DFT results

A Li atom occupying a Ni lattice site in epsilon-FeSi-type NiSi (sublattice concentration 1/16) was studied in LDA (remark: doubtful: it includes the strain energy of another functional's geometry), where its substitution energy equals 1.20 eV.

A Zr atom occupying a W lattice site in WZnAl₂ (I4̄m2) (sublattice concentration 1/9) was studied in HSE06, where its substitution energy equals -0.31 eV.

A Ge atom occupying a Sn lattice site in Ni₂SnAs (Pmmn) (sublattice concentration 1/8) was studied in optB88-vdW (remark: doubtful: it includes the strain energy of another functional's geometry), where its substitution energy equals 0.00 eV.

Within PET-MAD-S 1.6 (machine-learned potential), an Ag atom occupying a Mg lattice site (site 3 of 3) in Ba₂Mg₄Sn₃Ge (C222) (sublattice concentration 1/12) is found to have a substitution energy of 0.32 eV.

An Au atom occupying a Pt lattice site (site 2 of 4) in TiPt₄Ni₃Si₈ (Pm) (sublattice concentration 1/8) was studied in PET-OMat-S (machine-learned potential), where its substitution energy equals 1.49 eV.

Within PBEsol, a Bi atom occupying a Li lattice site in ferroelectric LiNbO₃ (R3c) (sublattice concentration 1/8) is found to have a substitution energy of 5.09 eV.

A S atom occupying an O lattice site (site 4 of 6) in RbMnO₂ (P1̄) (sublattice concentration 1/12) was studied in PBEsol (remark: not the ground state), where its substitution energy equals 2.07 eV.

An Al atom occupying a Ga lattice site (site 1 of 3) in Ga₇Te₁₀ (R32) (sublattice concentration 1/14) was studied in r2SCAN, where its substitution energy equals -0.12 eV.

Sb substituting for Se (site 2 of 2) in Zn8S3Se2Te3 (Pm) (1 in 4) was studied in vdW-DF (remark: doubtful: it includes the strain energy of another functional's geometry), where its substitution energy equals 2.04 eV.

A Sc atom occupying a Zr lattice site in ZrAgCu (P6̄m2) (sublattice concentration 1/12) was studied in HSE06, where its substitution energy equals -0.02 eV.

Within PBEsol, Pd substituting for Pt (next to 1 Al, 7 Pt and 4 Zn) in Pt5Zn2Al (Pbam) (1 in 20) is found to have a substitution energy of -0.09 eV.

A Mg atom occupying an Al lattice site (next to 8 Al and 4 Ti) in r-TiAl₂ (sublattice concentration 1/16) was studied in HSE06, where its substitution energy equals 0.92 eV.

Within r2SCAN, a Cu atom occupying a Pd lattice site (site 3 of 4) in Pd₉NiIn₂ (P4/mmm) (sublattice concentration 1/18) (remark: doubtful: it includes the strain energy of another functional's geometry) is found to have a substitution energy of 0.23 eV.

An Au atom occupying a Pd lattice site in SrCa₂Pd₂ (P4/mbm) (sublattice concentration 1/12) was studied in r2SCAN+rVV10, where its substitution energy equals -0.43 eV.

A Se atom occupying a Cl lattice site (3-fold site) in CsBeCl₃ (C2/m) (sublattice concentration 1/18) was studied in SCAN+rVV10 (remark: doubtful: it includes the strain energy of another functional's geometry), where its substitution energy equals 2.91 eV.

A Br atom occupying a Cl lattice site in Fr₂TaCl₆ (Fm3̄m) (sublattice concentration 1/24) was studied in PBEsol, where its substitution energy equals 0.38 eV.